Calculations on Al2CTe in I-42d with PET-OMAD-S (machine-learned potential) yield a cell volume per atom of 19 Å3/atom. With PET-OMAD-S (machine-learned potential), we obtain for Zr6C5 in C2/m, #12 a cell volume per atom of 14 Å3/atom. With PET-OMat-S (machine-learned potential), we obtain for HfWNb2C4 in Pmmm, #47 a cell volume per atom of 11 Å3/atom. With LDA, we obtain for Ag2PbSiS2Se2 in Fmm2 a cell volume per atom of 24 Å3/atom.